Simulation summary

At the HSE06+D3(BJ) level, Zr2Hf2S5Te3 in Pm shows a computed energy gap of 0.0 eV.
According to HISS+SOC, the (10-11) surface of LaC8 in P6/mmm (12.7 Å film) has a computed energy gap of 0.0 eV.